First-principles data

4H-silicon carbide (space group P6₃mc), Cl substituting for C next to B substituting for C, most stable configuration of each charge state; r²SCAN (remark: not checked against measurements); minimum principal component of the elastic dipole tensor, charge state +1, Fermi level at the valence band maximum (positive for expansion): 20.0 eV; median eigenvalue of P_ij for q = +1 and E_F = E_v (positive = lattice expansion): 24.0 eV; largest eigenvalue of the defect force-dipole tensor at charge +1, with the Fermi level at the valence band edge (positive when the defect expands the lattice): 24.7 eV
wurtzite gallium(III) nitride, F in an interstitial position next to Zn substituting for Ga, most stable configuration of each charge state; DD-r2SCAN (remark: not checked against measurements); minimum principal component of the elastic dipole tensor, charge state -1, Fermi level at the valence band maximum (positive for expansion): 11.3 eV; median eigenvalue of P_ij for q = -1 and E_F = E_v (positive = lattice expansion): 12.7 eV; largest eigenvalue of the defect force-dipole tensor at charge -1, with the Fermi level at the valence band edge (positive when the defect expands the lattice): 21.0 eV
monoclinic ZrO2 (space group P21/c), Ca on Zr's site next to Cl on O's site, in its lowest form at each charge; DD-r2SCAN (remark: the supercell may bias an open shell's anisotropy; unreliable, as a carrier is only weakly bound; not checked against measurements); minimum principal component of the elastic dipole tensor, charge state -2, Fermi level at the valence band maximum (positive for expansion): 7.6 eV; median eigenvalue of P_ij for q = -2 and E_F = E_v (positive = lattice expansion): 21.3 eV; largest eigenvalue of the defect force-dipole tensor at charge -2, with the Fermi level at the valence band edge (positive when the defect expands the lattice): 31.1 eV
cubic Y2O3 (space group Ia-3), Ca on Y's site next to a vacancy of O, in its lowest form at each charge; HSE (remark: not checked against measurements); minimum principal component of the elastic dipole tensor, charge state +1, Fermi level at the valence band maximum (positive for expansion): 1.9 eV; median eigenvalue of P_ij for q = +1 and E_F = E_v (positive = lattice expansion): 3.3 eV; largest eigenvalue of the defect force-dipole tensor at charge +1, with the Fermi level at the valence band edge (positive when the defect expands the lattice): 5.2 eV
monoclinic HfO2 (space group P21/c), Al on Hf's site next to Al on Hf's site, in its lowest form at each charge; DD-r2SCAN (remark: not checked against measurements); P_min (q = 0), lowest principal value of the elastic dipole tensor P_ij (P > 0 for expansion): -31.1 eV; intermediate principal elastic dipole component, charge 0 (sign convention: positive = expansive): -13.1 eV; largest principal value of the elastic dipole tensor in charge state 0 (positive for lattice expansion): -0.7 eV
alpha-quartz germania, H in an interstitial position next to N substituting for O, most stable configuration of each charge state; DD-r2SCAN (remark: the supercell may bias an open shell's anisotropy; not checked against measurements); minimum principal component of the elastic dipole tensor, charge state +1, Fermi level at the valence band maximum (positive for expansion): -1.3 eV; median eigenvalue of P_ij for q = +1 and E_F = E_v (positive = lattice expansion): 1.4 eV; largest eigenvalue of the defect force-dipole tensor at charge +1, with the Fermi level at the valence band edge (positive when the defect expands the lattice): 2.0 eV
diamond (carbon), Mo in an interstitial position, minimum-energy geometry along the jump path; GGA-PBEsol (remark: the same calculation in r2SCAN missed its lab check); P_min (q = 0), lowest principal value of the elastic dipole tensor P_ij (P > 0 for expansion): 37.7 eV; intermediate principal elastic dipole component, charge 0 (sign convention: positive = expansive): 54.1 eV; largest principal value of the elastic dipole tensor in charge state 0 (positive for lattice expansion): 96.3 eV
wurtzite aluminum nitride, Si substituting for Al next to Sc substituting for Al, most stable configuration of each charge state; r²SCAN (remark: not checked against measurements); P_min (q = 0), lowest principal value of the elastic dipole tensor P_ij (P > 0 for expansion): 6.2 eV; intermediate principal elastic dipole component, charge 0 (sign convention: positive = expansive): 7.3 eV; largest principal value of the elastic dipole tensor in charge state 0 (positive for lattice expansion): 9.4 eV
zincblende cadmium telluride (space group F4̄3m), Te vacancy next to a Cd vacancy, most stable configuration of each charge state; r²SCAN (remark: not checked against measurements); minimum principal component of the elastic dipole tensor, charge state +2, Fermi level at the valence band maximum (positive for expansion): 3.4 eV; median eigenvalue of P_ij for q = +2 and E_F = E_v (positive = lattice expansion): 6.1 eV; largest eigenvalue of the defect force-dipole tensor at charge +2, with the Fermi level at the valence band edge (positive when the defect expands the lattice): 9.0 eV
copper(I) oxide (Cu₂O) (space group Pn3̄m), Na substituting for Cu, most stable configuration of each charge state; DD-r2SCAN (remark: not checked against measurements); P_min (q = 0), lowest principal value of the elastic dipole tensor P_ij (P > 0 for expansion): 5.3 eV; intermediate principal elastic dipole component, charge 0 (sign convention: positive = expansive): 5.3 eV; largest principal value of the elastic dipole tensor in charge state 0 (positive for lattice expansion): 7.1 eV
α-quartz silicon dioxide (space group P3₂21), Ge substituting for Si next to C substituting for O, most stable configuration of each charge state; r²SCAN (remark: the supercell may bias an open shell's anisotropy; not checked against measurements); minimum principal component of the elastic dipole tensor, charge state -1, Fermi level at the valence band maximum (positive for expansion): 0.4 eV; median eigenvalue of P_ij for q = -1 and E_F = E_v (positive = lattice expansion): 1.5 eV; largest eigenvalue of the defect force-dipole tensor at charge -1, with the Fermi level at the valence band edge (positive when the defect expands the lattice): 7.3 eV
c-boron arsenide, Ta in an interstitial position, minimum-energy geometry along the jump path; GGA-PBEsol (remark: a rival form or path lies close; not checked against measurements); P_min (q = 0), lowest principal value of the elastic dipole tensor P_ij (P > 0 for expansion): 13.9 eV; intermediate principal elastic dipole component, charge 0 (sign convention: positive = expansive): 13.9 eV; largest principal value of the elastic dipole tensor in charge state 0 (positive for lattice expansion): 29.8 eV
zircon-type hafnium orthosilicate, Ru in an interstitial position, minimum-energy geometry along the jump path; HSE (remark: the supercell may bias an open shell's anisotropy; not checked against measurements); minimum principal component of the elastic dipole tensor, charge state +2, Fermi level at the valence band maximum (positive for expansion): 8.4 eV; median eigenvalue of P_ij for q = +2 and E_F = E_v (positive = lattice expansion): 10.7 eV; largest eigenvalue of the defect force-dipole tensor at charge +2, with the Fermi level at the valence band edge (positive when the defect expands the lattice): 20.9 eV
HfZrO4 (space group Pc), C on O's site next to Sr on Hf's site, an ordered alloy, in its lowest form at each charge; HSE (remark: not checked against measurements); P_min (q = 0), lowest principal value of the elastic dipole tensor P_ij (P > 0 for expansion): 15.7 eV; intermediate principal elastic dipole component, charge 0 (sign convention: positive = expansive): 23.8 eV; largest principal value of the elastic dipole tensor in charge state 0 (positive for lattice expansion): 36.0 eV
CaF2 (space group Fm-3m), O on F's site next to Y on Ca's site, in its lowest form at each charge; HSE (remark: the supercell may bias an open shell's anisotropy; not checked against measurements); minimum principal component of the elastic dipole tensor, charge state +1, Fermi level at the valence band maximum (positive for expansion): -1.2 eV; median eigenvalue of P_ij for q = +1 and E_F = E_v (positive = lattice expansion): 1.8 eV; largest eigenvalue of the defect force-dipole tensor at charge +1, with the Fermi level at the valence band edge (positive when the defect expands the lattice): 2.4 eV
diamond cubic Si (space group Fd-3m), In on Si's site next to S on Si's site, in its lowest form at each charge; HSE; minimum principal component of the elastic dipole tensor, charge state +1, Fermi level at the valence band maximum (positive for expansion): 6.0 eV; median eigenvalue of P_ij for q = +1 and E_F = E_v (positive = lattice expansion): 6.6 eV; largest eigenvalue of the defect force-dipole tensor at charge +1, with the Fermi level at the valence band edge (positive when the defect expands the lattice): 6.6 eV
rhombohedral LaAlO3 (space group R-3c), F on O's site next to a vacancy of La, in its lowest form at each charge; HSE (remark: rough, as the host's stress is far from linear; the supercell may bias an open shell's anisotropy; not checked against measurements); P_min (q = 0), lowest principal value of the elastic dipole tensor P_ij (P > 0 for expansion): -0.8 eV; intermediate principal elastic dipole component, charge 0 (sign convention: positive = expansive): -0.1 eV; largest principal value of the elastic dipole tensor in charge state 0 (positive for lattice expansion): 1.1 eV
zinc telluride (ZnTe) (space group F4̄3m), Zn vacancy next to a Te vacancy, most stable configuration of each charge state; r²SCAN (remark: not checked against measurements); P_min (q = 0), lowest principal value of the elastic dipole tensor P_ij (P > 0 for expansion): -0.7 eV; intermediate principal elastic dipole component, charge 0 (sign convention: positive = expansive): 1.7 eV; largest principal value of the elastic dipole tensor in charge state 0 (positive for lattice expansion): 1.7 eV
monoclinic gallium(III) oxide, H in an interstitial position next to Ca substituting for Ga, most stable configuration of each charge state; HSE (remark: the supercell may bias an open shell's anisotropy; not checked against measurements); minimum principal component of the elastic dipole tensor, charge state +1, Fermi level at the valence band maximum (positive for expansion): 10.0 eV; median eigenvalue of P_ij for q = +1 and E_F = E_v (positive = lattice expansion): 17.7 eV; largest eigenvalue of the defect force-dipole tensor at charge +1, with the Fermi level at the valence band edge (positive when the defect expands the lattice): 19.6 eV
zircon (ZrSiO₄), Y substituting for Zr next to F substituting for O, most stable configuration of each charge state; HSEsol (remark: not checked against measurements); P_min (q = 0), lowest principal value of the elastic dipole tensor P_ij (P > 0 for expansion): 9.7 eV; intermediate principal elastic dipole component, charge 0 (sign convention: positive = expansive): 11.1 eV; largest principal value of the elastic dipole tensor in charge state 0 (positive for lattice expansion): 14.6 eV
rutile SnO2 (space group P42/mnm), interstitial Au, in the lowest form on its migration path; HSE (remark: not checked against measurements); minimum principal component of the elastic dipole tensor, charge state +1, Fermi level at the valence band maximum (positive for expansion): 12.9 eV; median eigenvalue of P_ij for q = +1 and E_F = E_v (positive = lattice expansion): 18.0 eV; largest eigenvalue of the defect force-dipole tensor at charge +1, with the Fermi level at the valence band edge (positive when the defect expands the lattice): 34.3 eV
zincblende indium(III) phosphide (space group F4̄3m), In-on-P antisite defect, most stable configuration of each charge state; r²SCAN; minimum principal component of the elastic dipole tensor, charge state -1, Fermi level at the valence band maximum (positive for expansion): 5.6 eV; median eigenvalue of P_ij for q = -1 and E_F = E_v (positive = lattice expansion): 9.1 eV; largest eigenvalue of the defect force-dipole tensor at charge -1, with the Fermi level at the valence band edge (positive when the defect expands the lattice): 9.1 eV
zinc-blende ZnS (space group F-43m), interstitial La, in the lowest form on its migration path; GGA-PBEsol (remark: not checked against measurements); minimum principal component of the elastic dipole tensor, charge state +3, Fermi level at the valence band maximum (positive for expansion): 13.3 eV; median eigenvalue of P_ij for q = +3 and E_F = E_v (positive = lattice expansion): 25.5 eV; largest eigenvalue of the defect force-dipole tensor at charge +3, with the Fermi level at the valence band edge (positive when the defect expands the lattice): 25.6 eV
wurtzite beryllia, Be vacancy next to a Be vacancy, most stable configuration of each charge state; HSE (remark: not checked against measurements); minimum principal component of the elastic dipole tensor, charge state -2, Fermi level at the valence band maximum (positive for expansion): 4.5 eV; median eigenvalue of P_ij for q = -2 and E_F = E_v (positive = lattice expansion): 12.3 eV; largest eigenvalue of the defect force-dipole tensor at charge -2, with the Fermi level at the valence band edge (positive when the defect expands the lattice): 13.7 eV
bixbyite indium(III) oxide (space group Ia3̄), native O interstitial next to Hf substituting for In, most stable configuration of each charge state; r²SCAN (remark: not checked against measurements); minimum principal component of the elastic dipole tensor, charge state -1, Fermi level at the valence band maximum (positive for expansion): 2.8 eV; median eigenvalue of P_ij for q = -1 and E_F = E_v (positive = lattice expansion): 7.7 eV; largest eigenvalue of the defect force-dipole tensor at charge -1, with the Fermi level at the valence band edge (positive when the defect expands the lattice): 8.3 eV
zincblende gallium(III) arsenide, Sn substituting for Ga next to O substituting for As, most stable configuration of each charge state; r²SCAN; P_min (q = 0), lowest principal value of the elastic dipole tensor P_ij (P > 0 for expansion): -9.7 eV; intermediate principal elastic dipole component, charge 0 (sign convention: positive = expansive): -9.7 eV; largest principal value of the elastic dipole tensor in charge state 0 (positive for lattice expansion): 5.3 eV
disilicon dinitride oxide (Si₂N₂O) (space group Cmc2₁), H in an interstitial position next to Al substituting for Si, most stable configuration of each charge state; HSE (remark: not checked against measurements); P_min (q = 0), lowest principal value of the elastic dipole tensor P_ij (P > 0 for expansion): 1.5 eV; intermediate principal elastic dipole component, charge 0 (sign convention: positive = expansive): 4.5 eV; largest principal value of the elastic dipole tensor in charge state 0 (positive for lattice expansion): 6.3 eV
α-Al2O3 (space group R-3c), Si on Al's site next to Zr on Al's site, in its lowest form at each charge; r²SCAN (remark: not checked against measurements); minimum principal component of the elastic dipole tensor, charge state -2, Fermi level at the valence band maximum (positive for expansion): 15.8 eV; median eigenvalue of P_ij for q = -2 and E_F = E_v (positive = lattice expansion): 57.7 eV; largest eigenvalue of the defect force-dipole tensor at charge -2, with the Fermi level at the valence band edge (positive when the defect expands the lattice): 57.7 eV
diamond-cubic Ge (space group Fd-3m), As on Ge's site next to a vacancy of Ge, in its lowest form at each charge; HSE; P_min (q = 0), lowest principal value of the elastic dipole tensor P_ij (P > 0 for expansion): -17.7 eV; intermediate principal elastic dipole component, charge 0 (sign convention: positive = expansive): -6.4 eV; largest principal value of the elastic dipole tensor in charge state 0 (positive for lattice expansion): 1.3 eV
wurtzite ZnO (space group P63mc), Tc on Zn's site, in its lowest form at each charge; DD-r2SCAN (remark: not checked against measurements); minimum principal component of the elastic dipole tensor, charge state +1, Fermi level at the valence band maximum (positive for expansion): 4.2 eV; median eigenvalue of P_ij for q = +1 and E_F = E_v (positive = lattice expansion): 11.2 eV; largest eigenvalue of the defect force-dipole tensor at charge +1, with the Fermi level at the valence band edge (positive when the defect expands the lattice): 14.7 eV